Calculated properties

With r2SCAN+rVV10, we obtain for Ir on Mo's site in 2H-MoSe2 (space group P63/mmc) (remark: this charge state isn't settled) a QTAIM charge of the Ir atom with the defect in the +2 charge state of 0.05 e and a QTAIM charge of the Ir atom with the defect in the -2 charge state of -0.01 e.
With PBEsol on HSE06 geometries, we obtain for substitutional Se on the N site (Se_N) in aluminum nitride (charge 0, spin 1/2, about Cs symmetry, nucleus: Se with 4 Al at 2.28 to 2.36 Å, part of the defect, 2.36 Å from the atom with the most spin) an atomic spin population (Voronoi partitioning) of 0.001 electrons.
Calculations on an N atom (bonded to 2 C and Hf, and to Hf of the surface; one of 2 alike) of intact adsorbed Hf(NMe2)4 on a-HfO₂ with F coverage of 6.7 nm⁻² (adsorption density 0.84 nm⁻²) with r2SCAN ΔSCF on r2SCAN+rVV10 geometries (remark: not checked against measurements; one small patch, and a learned potential made the glass; the surface is metastable, as it has a lower form) yield a N 1s binding energy minus that of N bonded to 2 C and one Hf in Hf(NMe2)4 gas of 1.14 eV, a ΔBE_initial(N 1s) relative to N bound to 2 C and Hf in gas-phase TDMAHf of 2.12 eV and a screening component of ΔEB(N 1s) vs. N bound to 2 C and Hf in TDMAH vapor of -0.98 eV.
Calculations on a C atom (bonded to 4 C; one of 2 alike) of intact adsorbed 2,2,6,6-tetramethyl-3,5-heptanedione (enol) on O(2×2)/Ru(0001) surface with hcp-site O at 1/4 ML coverage (adsorption density 0.57 nm⁻²) with PBEsol ΔSCF on r2SCAN+rVV10 geometries (remark: not checked against measurements) yield a core-level C 1s binding-energy shift (relative to C bonded to 4 C in gaseous Hthd, a mean over 2 such atoms, after adding the adsorbate-free surface's work function) of -0.14 eV.